{"compound": "RuO4", "space_group": "C2/c", "system": "+1.5% uniaxial strain along [100]", "method": "TASK", "median optical transition energy [eV]": 4.822}